{"compound": "Ac2Pd2Hg intermetallic", "space_group": "Pmmn", "system": "(001) face", "method": "r2SCAN+rVV10", "E_surf [J m⁻²]": 0.78}
{"compound": "CaPdSi3 (calcium palladium silicide)", "space_group": "I4mm", "system": "(110) face", "method": "DFT (r2SCAN)", "E_surf [J m⁻²]": 0.95}
{"compound": "Ba2YTaO6 (barium yttrium tantalum oxide)", "space_group": "Fm-3m", "system": "(110) face", "method": "DFT (r2SCAN)", "E_surf [J m⁻²]": 1.46}
{"compound": "LuNiC2 (lutetium nickel carbide)", "space_group": "Amm2", "system": "(111) face, nonmagnetic calculation", "method": "r2SCAN+rVV10", "E_surf [J m⁻²]": 1.88}